Simulation summary

[r2SCAN-D4//ωB97X-D3(BJ)] gas-phase dissociative electron attachment e⁻ + ZnH(hmds) → ZnH + hmds⁻, hmds: bis(trimethylsilyl)amido (remark: not checked against measurements): minimum energy thermochemically required for the reaction at 0 K = 1.39 eV
[CCSD(T)//ωB97X-D3(BJ)] gas-phase dissociative electron attachment e⁻ + AlMe2Br → AlMeBr⁻ + CH3 (remark: not checked against measurements): minimum energy thermochemically required for the reaction at 0 K = 1.82 eV
[CCSD(T)//ωB97X-D3(BJ)] dissociative attachment of a free electron to IO2 (gas phase, products IO⁻ and O) (remark: not checked against measurements): minimum energy thermochemically required for the reaction at 0 K = 0.16 eV
[B2GP-PLYP-D3(BJ)//ωB97X-D3(BJ)] gas-phase dissociative ionization e⁻ + LaCl3(NHMe2) → LaCl3⁺ + HNMe2 + 2 e⁻ (remark: not checked against measurements): minimum energy thermochemically required for the reaction at 0 K = 11.66 eV
[ωB97M-V//ωB97X-D3(BJ)] gas-phase ion-pair formation e⁻ + InCl3(py) → InCl3⁻ + pyridine⁺ + e⁻, py: pyridine (remark: not checked against measurements): minimum energy thermochemically required for the reaction at 0 K = 8.11 eV
[ωB97M-V//ωB97X-D3(BJ)] the gas-phase dissociative electron attachment e⁻ + WCl3Br → WCl3 + Br⁻ (remark: not checked against measurements): minimum energy thermochemically required for the reaction at 0 K = -0.13 eV
[ωB97M-V//ωB97X-D3(BJ)] the gas-phase ion-pair formation e⁻ + CH2FCH2 → C2H4⁺ + F⁻ + e⁻, parent molecule: 2-fluoroethyl radical (remark: not checked against measurements): minimum energy thermochemically required for the reaction at 0 K = 8.92 eV
[r2SCAN-D4//ωB97X-D3(BJ)] gas-phase dissociative ionization e⁻ + GeCpCl3 → GeCl3 + Cp⁺ + 2 e⁻ (remark: not checked against measurements): minimum energy thermochemically required for the reaction at 0 K = 10.51 eV
[CCSD(T)//ωB97X-D3(BJ)] process IrBr(g) + e⁻ → Ir⁺(g) + Br(g) + 2e⁻ (remark: not checked against measurements; includes a large, rough spin-orbit shift; a ground state's spin is unsure): minimum energy thermochemically required for the reaction at 0 K = 11.66 eV
[B2GP-PLYP-D3(BJ)//ωB97X-D3(BJ)] gas-phase dissociative electron attachment e⁻ + AlMe2(OMe) → AlMe(OMe)⁻ + CH3 (remark: not checked against measurements): minimum energy thermochemically required for the reaction at 0 K = 2.43 eV
[ωB97M-V//ωB97X-D3(BJ)] gas-phase dissociative ionization e⁻ + 1-C6H12 → CH2CHCH2CH2 + C2H5⁺ + 2 e⁻, parent molecule: 1-hexene: minimum energy thermochemically required for the reaction at 0 K = 11.72 eV
[r2SCAN-D4//ωB97X-D3(BJ)] gas-phase ion-pair formation e⁻ + Ru(CO)2(PMe3) → Ru(CO)(PMe3)⁻ + CO⁺ + e⁻ (remark: not checked against measurements): minimum energy thermochemically required for the reaction at 0 K = 15.27 eV
[B2GP-PLYP-D3(BJ)//ωB97X-D3(BJ)] gas-phase EI fragmentation CHCl + e⁻ → [CCl]⁺ + H + 2e⁻ (remark: this method's mean absolute error is over its lab check's limit; a ground state's spin is unsure): minimum energy thermochemically required for the reaction at 0 K = 12.14 eV
[B2GP-PLYP-D3(BJ)//ωB97X-D3(BJ)] Ge⁻ production from gas-phase GeI by electron attachment with I atom loss (remark: not checked against measurements): minimum energy thermochemically required for the reaction at 0 K = 1.75 eV
[PBE0-D3(BJ)//ωB97X-D3(BJ)] Br⁻ formation from gaseous GeBrI3 by electron-induced ion-pair dissociation, leaving GeI3⁺ (remark: not checked against measurements): minimum energy thermochemically required for the reaction at 0 K = 7.26 eV
[PBE0-D3(BJ)//ωB97X-D3(BJ)] the gas-phase dissociative ionization e⁻ + SiHMe(OEt)2 → SiHMe(OEt) + OEt⁺ (rearranged) + 2 e⁻ (remark: not checked against measurements): minimum energy thermochemically required for the reaction at 0 K = 11.18 eV
[ωB97M-V//ωB97X-D3(BJ)] gas-phase dissociative ionization e⁻ + RuEt(CO) → Ru(CO)⁺ + C2H5 + 2 e⁻ (remark: not checked against measurements): minimum energy thermochemically required for the reaction at 0 K = 9.81 eV
[r2SCAN-D4//ωB97X-D3(BJ)] gas-phase ion-pair formation e⁻ + PH2(tBu) → PH2⁻ + tBu⁺ + e⁻ (remark: not checked against measurements): minimum energy thermochemically required for the reaction at 0 K = 8.07 eV
[CCSD(T)//ωB97X-D3(BJ)] gas-phase dissociative ionization e⁻ + AlH2(OSiMe3) → AlH(OSiMe3) + H⁺ + 2 e⁻ (remark: not checked against measurements): minimum energy thermochemically required for the reaction at 0 K = 17.20 eV
[r2SCAN-D4//ωB97X-D3(BJ)] gas-phase dissociative ionization e⁻ + Al(nPr)Cl2 → Al(nPr)Cl⁺ + Cl + 2 e⁻ (remark: not checked against measurements): minimum energy thermochemically required for the reaction at 0 K = 11.64 eV
[r2SCAN-D4//ωB97X-D3(BJ)] gas-phase EI fragmentation GeCl3(NH2) + e⁻ → [GeCl2(NH2)]⁺ + Cl + 2e⁻ (remark: not checked against measurements): minimum energy thermochemically required for the reaction at 0 K = 11.55 eV
[CCSD(T)//ωB97X-D3(BJ)] the gas-phase dissociative electron attachment e⁻ + FCO → CF + O⁻ (remark: not checked against measurements): minimum energy thermochemically required for the reaction at 0 K = 5.41 eV
[CCSD(T)//ωB97X-D3(BJ)] Cl⁺ fragment ion production via e⁻ + MoHCl2 → MoHCl + Cl⁺ + 2e⁻ in the gas phase (remark: not checked against measurements): minimum energy thermochemically required for the reaction at 0 K = 16.82 eV
[PBE0-D3(BJ)//ωB97X-D3(BJ)] gas-phase dissociative ionization e⁻ + Mo(EtCp) → Mo + EtCp⁺ + 2 e⁻ (remark: not checked against measurements; a ground state's spin is unsure): minimum energy thermochemically required for the reaction at 0 K = 9.92 eV